Calculated properties

## a-InGaZnO₄, Zn atom (bonded to 4 O; 3.58 Å from the defect) at interstitial H (charge +1; as a hydroxyl; nearest metals Zn at 2.3 Å, Ga at 2.4 Å, Zn at 2.8 Å, In at 3.0 Å and Ga at 3.1 Å)
LAK on r2SCAN geometries results
remark: such values missed their lab check; a learned potential made the glass; the structure isn't a minimum in HSE06; includes a lasting rearrangement of the glass
zinc-67 quadrupolar coupling C_Q: 24.7 MHz

## amorphous In-Ga-Zn oxide (In:Ga:Zn = 2:1:1), Zn atom (bonded to 4 O; to 3 O without the defect; 2.42 Å from the defect) at interstitial H (charge -1; as a hydroxyl; nearest metals Zn at 2.4 Å, Ga at 2.9 Å, In at 2.9 Å, In at 2.9 Å and In at 3.0 Å)
r2SCAN results
remark: such values missed their lab check; a learned potential made the glass; it may ionize in a larger cell; metals trap two of the electrons, and in HSE06 such forms are almost never as stable as charge +1
zinc-67 quadrupolar coupling C_Q: 49.4 MHz
η (EFG): 0.13

## amorphous In-Ga-Zn oxide (In:Ga:Zn = 1:3:6), Zn atom (bonded to 4 O at 1.93 to 1.99 Å), defect-free, quenched sample 2
r2SCAN with semicore states results
remark: such values missed their lab check; a learned potential made the glass
zinc-67 quadrupolar coupling C_Q: 17.7 MHz

## amorphous In-Ga-Zn-O (In:Ga:Zn = 2:1:2), Zn atom (neighbours O at 1.93, 1.96, 2.03 and 2.06 Å; nearest metal Zn at 2.97 Å; 2.26 Å from the defect) at an O vacancy (charge +2; the missing O was bonded to 1 In, 1 Ga and 1 Zn; nearest metals Zn at 2.3 Å, Ga at 2.7 Å, In at 3.0 Å, In at 3.1 Å and Ga at 3.4 Å)
r2SCAN results
remark: such values missed their lab check; a learned potential made the glass
zinc-67 quadrupolar coupling C_Q: -20.6 MHz
η (EFG): 0.47